gaseous Se(OH)2 (name: dihydroxoselenium) was studied in ωB97M-V//ωB97X-D3(BJ), where its Se 4p share of the orbital emptied by vertical ionization equals 86 %, its O 2p share of the orbital emptied by vertical ionization equals 10 % and its root-mean-square radius of the orbital emptied by vertical ionization equals 1.4 Å. Within ωB97M-V//ωB97X-D3(BJ), gaseous Se(SiMe3)2 (name: bis(trimethylsilyl)selenium) is found to have a Se 4p share of the orbital emptied by vertical ionization of 86 %, a C 2p share of the orbital emptied by vertical ionization of 8 % and a root-mean-square radius of the orbital emptied by vertical ionization of 1.8 Å.